Computed values

| Crystal | Symmetry | Case | Functional | Lattice parameter a [Å] | Lattice parameter c [Å] | Crystal density [g/cm3] | Average nearest-neighbour interatomic distance [Å] | Smallest first-neighbour distance of silicon [Å] | Longest Si bond length in the first coordination shell [Å] | experimental value |
|---|---|---|---|---|---|---|---|---|---|---|
| SiTe$_{2}$ | I4/mcm | external pressure of 4.5 GPa | r2SCAN | 6.481 | 7.024 | 6.378 | 2.897 | 3.016 | 3.016 | SiTe2 (phase not stated) at ambient pressure: density = 4.39 g/cm³ |